First-principles data

## N1 Zr1 (space group Fm3̄m), Br interstitial defect (Brᵢ), host N forced off its site and replaced there by Br, exposed to 1 bar HBr + 1 bar H₂, compound formation suppressed
r2SCAN+rVV10 on rescaled r2SCAN geometries results
remark: not checked against measurements; the small cell strains the interstitial, raising its energy
log10 of the solubility in Br atoms per host atom (100 °C): -131.0
log10 of the solubility in Br atoms per host atom (400 °C): -74.8
log10 of the solubility in Br atoms per host atom (800 °C): -48.7